crystal & symmetry & system & theory & remark & substitution energy [eV] \\
\hline
Ga3PAs2 & Cm & Ge substituting for P, 1 in 6 & DFT-PBE & - & 1.38 \\
cubic In$_{4}$CN$_{3}$ & Pm$\bar{3}$m & P$_{\mathrm{C}}$, 1 in 4 & MACE-MPA-0 (machine-learned potential) & - & -1.47 \\
tetragonal YRu$_{2}$Si$_{2}$ & I4/mmm & Hf$_{\mathrm{Y}}$, 1 in 5 & DFT-PBE & doubtful: it includes the strain energy of another functional's geometry & 0.93 \\
BC8 Ge & - & C$_{\mathrm{Ge}}$, 1 in 32 & DFT (LDA) & - & 2.18 \\
trigonal HfTa$_{2}$C$_{3}$ & P$\bar{3}$m1 & B$_{\mathrm{C}}$ (next to 3 Hf and 3 Ta), 1 in 12 & SevenNet-l3i5 (machine-learned potential) & - & 0.56 \\
monoclinic SnPtS$_{2}$Se$_{2}$ & Pm & P$_{\mathrm{Se}}$ (next to 1 Pt and 2 Sn), 1 in 8 & PBE+D3(BJ) & - & 1.24 \\
tetragonal PdGa$_{5}$ & I4/mcm & In$_{\mathrm{Pd}}$, 1 in 4 & DFT-PBEsol & doubtful & 2.83 \\
Hf3TiN4 & Pm-3m & Nb substituting for Ti, 1 in 4 & PET-OMat-S (machine-learned potential) & - & 1.38 \\